Calculated properties

We ran HSE on cobalt at an interstitial site in FeSi-type ruthenium monosilicide (#198) (remark: this charge state isn't settled) and found that its distance from the Co atom to its nearest neighbour, Si (charge -3) is 2.07 Å.